Calculations on HfMoInN [P-3m1, trigonal] with r2SCAN yield a density of 10.60 g/cm³, a mean distance to the nearest neighbour of 2.372 Å, a lattice constant a of 3.233 Å, a lattice constant c of 13.97 Å and a mean distance from the Mo site to its 3 nearest neighbours of 2.107 Å. With PBEsol, we obtain for CaBa<sub>4</sub>Se<sub>3</sub>S<sub>2</sub> [Cm, monoclinic] (same cell size and shape as CaPb<sub>4</sub>Se<sub>3</sub>S<sub>2</sub>) a static dielectric constant of 14.1. With r2SCAN, we obtain for Li<sub>7</sub>TaO<sub>6</sub> [R3, rhombohedral] ((0001)-plane biaxial strain: +1.2%) a lowest optical phonon at the zone centre (negative if imaginary) of 179.2 cm⁻¹, a mean electronic relative permittivity of 3.229, a long-wavelength refractive index (mean over directions) of 1.797 and a birefringence (extraordinary less ordinary index) of 0.028. Calculations on Zn2Sn2AsBi3 [C2] with r2SCAN yield a mean distance from Bi to its 4 nearest neighbours of 2.828 Å.